Simulation summary

crystal & symmetry & system & theory & result \\
\hline
Cu & Fm$\bar{3}$m & W_Cu-O_i pair, cell with 108 lattice sites, defect–defect distance 1.89 Å, 3 bridging host atoms, O 3-fold coordinated to Cu & r2SCAN & relaxation volume difference ΔΩ$_{rel}$ (pair minus sum of isolated defects) 2.1 Å^3; largest displacement among the host lattice atoms 0.41 Å; Bader charge on W 0.92 e; shortest tungsten-copper distance 2.60 Å; off-centre shift of tungsten relative to its lattice site 0.08 Å; Bader charge on O -1.08 e \\
Ru & P6$_{3}$/mmc & O–O interstitial–interstitial complex, pair at 3.10 Å in a cell of 96 lattice sites, no bridging host atoms, 4 Ru in the first shell of each O & r2SCAN & relaxation volume difference ΔΩ$_{rel}$ (pair minus sum of isolated defects) -0.2 Å^3; largest displacement among the host lattice atoms 0.40 Å; Bader charge on O -0.97 e; shortest oxygen-ruthenium distance 1.88 Å \\
Ir & Fm-3m & Ti-O pair (Ti on Ir's site and O off-centre on a vacant Ir site), 108-site supercell, 2.81 Å apart, on lattice sites 2.72 Å apart, sharing 1 host neighbour, O beside 3 Ir & r2SCAN & relaxation volume difference ΔΩ$_{rel}$ (pair minus sum of isolated defects) 0.1 Å^3; largest displacement among the host lattice atoms 0.12 Å; Bader charge on Ti 1.59 e; shortest titanium-iridium distance 2.66 Å; off-centre shift of titanium relative to its lattice site 0.07 Å; Bader charge on O -0.81 e \\
Al2 Cu1 & I4/mcm & Ti–Ti solute pair (both atoms on Al lattice sites), structure: θ phase, supercell: 96 sites, pair distance: 3.37 Å, site-to-site distance: 3.19 Å, shared host neighbors: 4 & r2SCAN & relaxation volume difference ΔΩ$_{rel}$ (pair minus sum of isolated defects) 0.2 Å^3; largest displacement among the host lattice atoms 0.25 Å; q$_{Bader}$(Ti), lower of 2 distinct values 1.11 e; net Bader charge of titanium, the higher of its 2 different values 1.14 e; distance from titanium to the closest copper atom (lesser of 2 distinct values) 2.64 Å; shortest Ti-Cu interatomic distance, higher of 2 distinct values 2.66 Å \\
NiAl & Pm-3m & O-O pair (O off-centre on a vacant Ni site), CsCl type structure, 108-site supercell, 2.64 Å apart, on lattice sites 2.86 Å apart, sharing no host neighbours, one O beside 1 Ni and 4 Al, one O beside 4 Al & r2SCAN & relaxation volume difference ΔΩ$_{rel}$ (pair minus sum of isolated defects) -2.7 Å^3; largest displacement among the host lattice atoms 0.30 Å; q$_{Bader}$(O), lower of 2 distinct values -1.79 e; net Bader charge of oxygen, the higher of its 2 different values -1.70 e; shortest oxygen-nickel distance 1.97 Å; off-center displacement of O (lower of 2 different values) 1.20 Å \\
Al & Fm$\bar{3}$m & N–N interstitial–interstitial complex, 108-site supercell, pair separation 2.84 Å, 1 common host neighbor, each N coordinated by 4 Al & r2SCAN & relaxation volume difference ΔΩ$_{rel}$ (pair minus sum of isolated defects) -0.2 Å^3; largest displacement among the host lattice atoms 0.17 Å; Bader charge on N -2.46 e; shortest nitrogen-aluminum distance 1.85 Å \\
Rh & Fm$\bar{3}$m & Al_Rh-O_i pair, cell with 108 lattice sites, defect–defect distance 3.22 Å, 2 bridging host atoms, O 4-fold coordinated to Rh & r2SCAN & relaxation volume difference ΔΩ$_{rel}$ (pair minus sum of isolated defects) 0.1 Å^3; largest displacement among the host lattice atoms 0.27 Å; Bader charge on Al 2.04 e; shortest aluminum-rhodium distance 2.65 Å; off-centre shift of aluminum relative to its lattice site 0.04 Å; Bader charge on O -0.85 e \\
Co & Fm$\bar{3}$m & Mn–Mn solute pair (both atoms on Co lattice sites), 108-site supercell, 4.31 Å apart, on lattice sites 4.30 Å apart, sharing 2 host neighbours, parallel moments & r2SCAN & relaxation volume difference ΔΩ$_{rel}$ (pair minus sum of isolated defects) 0.1 Å^3; largest displacement among the host lattice atoms 0.05 Å; Bader charge on Mn 0.49 e; shortest manganese-cobalt distance 2.51 Å; off-centre shift of manganese relative to its lattice site 0.01 Å \\
Al1 Ru1 & Pm$\bar{3}$m & O–O interstitial–interstitial complex, CsCl type structure, 108-site supercell, 2.38 Å apart, sharing 1 host neighbour, each O beside 2 Al and 2 Ru & r2SCAN & relaxation volume difference ΔΩ$_{rel}$ (pair minus sum of isolated defects) 0.8 Å^3; largest displacement among the host lattice atoms 0.36 Å; Bader charge on O -1.40 e; shortest oxygen-aluminum distance 1.78 Å \\
Ag & Fm$\bar{3}$m & pair of substitutional Ga and In atoms on the Ag sublattice, 108-site cell, d$_{pair}$ = 3.06 Å, site-to-site distance 2.90 Å, 4 host neighbors in common & r2SCAN & relaxation volume difference ΔΩ$_{rel}$ (pair minus sum of isolated defects) 1.4 Å^3; largest displacement among the host lattice atoms 0.04 Å; Bader charge on Ga 0.23 e; shortest gallium-silver distance 2.80 Å; off-centre shift of gallium relative to its lattice site 0.13 Å; Bader charge on In 0.44 e \\
Mo & Im$\bar{3}$m & Al_Mo–F_Mo pair (with F off-center), supercell of 108 sites, pair distance 3.33 Å, ideal sites 2.73 Å apart, 1 shared host neighbour, F with 5 neighbouring Mo & r2SCAN & relaxation volume difference ΔΩ$_{rel}$ (pair minus sum of isolated defects) 0.3 Å^3; largest displacement among the host lattice atoms 0.09 Å; Bader charge on Al 0.94 e; shortest aluminum-molybdenum distance 2.73 Å; off-centre shift of aluminum relative to its lattice site 0.12 Å; Bader charge on F -0.80 e \\